DFT results

NiCu<sub>4</sub> (P4<sub>2</sub>/m, No. 84) / LDA (VWN) / DOS near E<sub>F</sub> (about ±0.4 eV) 0.509 states/eV per atom
Cr<sub>8</sub>InGa (P4/m, No. 83), +3% shear strain between [110] and [001] / MS-B86bl / DOS near E<sub>F</sub> (about ±0.2 eV) 0.112 states/eV per atom / largest local magnetic moment (spin contribution) 1.950 μ_B